DFT results

PBEsol+D3(BJ) gives trigonal BaBiO₆P (space group P312) a mean electron effective mass of 0.47 electron masses.

r2SCAN predicts that cubic Ga₆O₁₂SSr₄ (space group I4̄3m) has a mean electron effective mass of 0.41 electron masses.

PBEsol predicts that Sr3V2O8 (space group C2/m) (on the lattice of Ca3V2O8) has a mean electron effective mass of 1.88 electron masses.

TASK predicts that tetragonal ordered CaZr₀.₅Ti₀.₅O₃ (space group P4/mmm) (remark: doubtful) has a mean electron effective mass of 0.77 electron masses.

MS1 predicts that Ta2Pd2AlIn (space group P-4m2) (remark: doubtful) has a mean electron effective mass of 0.31 electron masses.

AM05 gives monoclinic ordered Cs₂SeTe₀.₅S₁.₅ (space group Cc) (P1 order with 62% unlike pairs) a mean electron effective mass of 0.64 electron masses.

PBEsol predicts that orthorhombic ordered Mg₀.₄Cd₀.₆Se₀.₈Te₀.₂ (space group Imm2) has a mean electron effective mass of 0.11 electron masses.

SCAN gives cubic K₃O₄Sb (space group P4̄3n) (-3% biaxial strain in the (001) plane) a mean electron effective mass of 0.49 electron masses.

rev-vdW-DF2 predicts that monoclinic AlCl₆Y (space group C2) (+2% biaxial strain in the (001) plane, other dimensions held) has a mean electron effective mass of 1.15 electron masses.

BEEF-vdW predicts that monoclinic ordered Ag₂CdSn₀.₅Ge₀.₅S₄ (space group Pm) (at 4.5 GPa) has a mean electron effective mass of 0.15 electron masses.

HSE06 predicts that monoclinic AsIr₂S₂Sb (space group P2₁) (+4.5% shear strain between [100] and [010]) has a mean electron effective mass of 0.47 electron masses.

HSE06 predicts that AgNaIn2Te4 (space group I-42m) has a mean electron effective mass of 0.12 electron masses.

r2SCAN+D3(BJ) gives trigonal Se₆Sn₂Te (space group P3̄1m) a mean electron effective mass of 0.42 electron masses.

optB88-vdW gives rhombohedral I₆Li₂Te (space group R3̄) a mean electron effective mass of 1.06 electron masses.

r2SCAN predicts that monoclinic AlKSeTe (space group P2₁) has a mean electron effective mass of 0.30 electron masses.

PBEsol gives LiHTe (space group Pmc21) (remark: doubtful) a mean electron effective mass of 0.45 electron masses.

vdW-DF predicts that C8H26Al2N4 (space group P-1) (at 1.5 GPa) has a mean electron effective mass of 1.13 electron masses.

LDA gives HfGa2F8 (space group C2/m) (remark: doubtful) a mean electron effective mass of 1.05 electron masses.

r2SCAN+D3(BJ) gives γ-gallium selenide a mean electron effective mass of 0.14 electron masses. When GaSe (phase not stated) is measured, the electron mass is 1.6 m_e (along c).

r2SCAN predicts that orthorhombic manganese(II) sulfate (space group Cmcm) has a mean electron effective mass of 1.65 electron masses.

r2SCAN predicts that Ca2CdPSb (space group Cmc21) (-0.5% uniaxial strain along [100]) (remark: doubtful) has a mean electron effective mass of 0.31 electron masses.

PBEsol gives tetragonal Ba₂O₆ScTa (space group P4/mmm) (remark: doubtful) a mean electron effective mass of 0.43 electron masses.

MN12-SX predicts that hexagonal AsBaK (space group P6̄2m) has a mean electron effective mass of 0.23 electron masses.

r2SCAN+D4 predicts that monoclinic C₂H₁₂N₁₂O₄ (space group C2/c) (at 1 GPa) has a mean electron effective mass of 7.16 electron masses.

r2SCAN predicts that monoclinic F₄K₂O₂Ru (space group C2/m) (remark: doubtful) has a mean electron effective mass of 6.14 electron masses.

r2SCAN+D3(BJ) predicts that triclinic C₁₈H₁₀Cl₂O₂Se₂ (space group P1̄) (remark: doubtful) has a mean electron effective mass of 5.75 electron masses.

rVV10 predicts that rhombohedral COTe (space group R3m) (+2% uniaxial strain along [11-20], other dimensions held) (remark: doubtful) has a mean electron effective mass of 0.96 electron masses.

PBEsol+D3 predicts that tetragonal CaMgRb₂Sb₂ (space group P4̄m2) (-1% uniaxial strain along [001]) has a mean electron effective mass of 0.15 electron masses.

r2SCAN+D4 gives C16H11IO (space group P1) (remark: doubtful) a mean electron effective mass of 5.13 electron masses.

r2SCAN predicts that PbZn5Se2Te4 (space group P3m1) has a mean electron effective mass of 0.73 electron masses.

PBEsol predicts that triclinic As₃B₄GaPSb (space group P1) (at 12 GPa) (remark: doubtful) has a mean electron effective mass of 0.29 electron masses.

rev-vdW-DF2 predicts that S (space group P21/c) (+2% biaxial strain in the (010) plane, other dimensions held) (remark: doubtful) has a mean electron effective mass of 1.68 electron masses.